Calculated properties

Sn₃Ge₂C₇ [P3m1] was studied in DFT-PBEsol, where its volume equals 13 Å³/atom.
Au₂Ge [Fm3̄m] (constrained to the Au₂Si lattice) was studied in DFT-PBEsol, where its elastic constant C44 equals 22.88 GPa, its Poisson's ratio (Hill average) equals 0.441, its longitudinal speed of sound in a polycrystal equals 3.679 km/s, its transverse speed of sound in a polycrystal equals 1.192 km/s and its elastic Debye temperature equals 154.8 K.
Within rev-vdW-DF2, Ti₂RhNiAg₂Al₂ [P4̄m2] is found to have a theoretical band gap of 0.0 eV.
Within optB86b-vdW, V₈N [P4₂/mnm] (remark: doubtful: it includes the strain energy of another functional's geometry) is found to have an energy of formation of -0.4 eV/atom.